{"compound": "Ca2BiAs2", "space_group": "P4/mbm", "method": "r2SCAN+rVV10", "plasma energy ħω_p [eV]": 3.14, "square root of the mean-square Fermi velocity [×10⁵ m/s]": 6.16, "electrical resistivity times electron MFP [×10⁻¹⁶ Ω m²]": 36.6, "plasma frequency along the direction where it is lowest [eV]": 2.00, "ħω_p (max) [eV]": 4.64, "figure of merit ρλ along the optimal transport axis [×10⁻¹⁶ Ω m²]": 21.7}
{"compound": "Y10Si3Sb3", "space_group": "P-62m, hexagonal", "method": "DFT (r2SCAN)", "Y 4d partial density of states at the Fermi level per eV per Y atom": 0.87, "Si 3p partial density of states at the Fermi level per eV per Si atom": 0.083, "Sb 5s partial density of states at the Fermi level per eV per Sb atom": 0.006, "Sb 5p partial density of states at the Fermi level per eV per Sb atom": 0.064}
{"compound": "La2Zn3Si6", "space_group": "Cmcm", "method": "DFT (r2SCAN)", "shear modulus G [GPa]": 58.4, "Young's modulus [GPa]": 142, "Poisson ratio": 0.22, "theoretical density [g/cc]": 5.03, "inverse volume compressibility [GPa]": 83.0, "elastic anisotropy index Aᵁ": 0.16}
{"compound": "In2Ga", "space_group": "I4/mcm", "method": "DFT (r2SCAN)", "volume [Å³ per atom]": 23.8}
{"compound": "C25H32F6NO2PRu", "space_group": "P1", "method": "r2SCAN+rVV10", "first-neighbor distance r(Ru–C) [Å]": 2.17}
{"compound": "Pd9Ga2Sb", "space_group": "P4/mmm, tetragonal", "method": "DFT (r2SCAN)", "plasma energy ħω_p [eV]": 3.31, "square root of the mean-square Fermi velocity [×10⁵ m/s]": 3.03, "electrical resistivity times electron MFP [×10⁻¹⁶ Ω m²]": 15.7, "plasma frequency along the direction where it is lowest [eV]": 3.17, "ħω_p (max) [eV]": 3.37, "figure of merit ρλ along the optimal transport axis [×10⁻¹⁶ Ω m²]": 15.7}
{"compound": "2H-niobium(IV) telluride", "method": "r2SCAN+rVV10", "width of the photon-energy range with hyperbolic dispersion [eV]": 0.02, "⟨ε2^inter⟩ (800–2500 nm)": 11}
{"compound": "Fe4Co8GaSi3", "space_group": "R-3m, rhombohedral", "method": "DFT (r2SCAN)", "DOS at the Fermi level [per eV per atom]": 0.15}
{"compound": "CoRhTe4", "space_group": "P21/c", "method": "DFT (r2SCAN)", "plasma energy ħω_p [eV]": 1.62, "square root of the mean-square Fermi velocity [×10⁵ m/s]": 3.59, "electrical resistivity times electron MFP [×10⁻¹⁶ Ω m²]": 72.3, "plasma frequency along the direction where it is lowest [eV]": 1.35, "ħω_p (max) [eV]": 1.89, "figure of merit ρλ along the optimal transport axis [×10⁻¹⁶ Ω m²]": 57.2}
{"compound": "La5Mo4O16", "space_group": "P1, triclinic", "method": "r2SCAN+U shifted to the HSE06 gap", "static index of refraction (electronic only)": 2.38, "optical dielectric constant": 5.67, "n at 589 nm": 2.55, "optical birefringence (λ → ∞)": 0.159, "birefringence Δn at 589 nm": 0.260, "direct absorption edge (α = 1 μm⁻¹) [eV]": 1.94}
{"compound": "KUSe2Cl", "space_group": "P2_1/m, monoclinic", "method": "r2SCAN+rVV10", "enthalpy of formation [eV/atom]": -1.78}
{"compound": "Sc4Co3Pd", "space_group": "P4/mmm, tetragonal", "method": "DFT (r2SCAN)", "electric field gradient Vzz at Sc [×10²¹ V/m²]": 0.07, "ηQ(Sc)": 0.23, "magnitude of e²qQ/h at the Sc site [MHz]": 0.383, "maximum scandium nuclear quadrupole resonance (NQR) frequency [MHz]": 0.082, "electric field gradient Vzz at Pd [×10²¹ V/m²]": 0.91, "ηQ(Pd)": 0.00}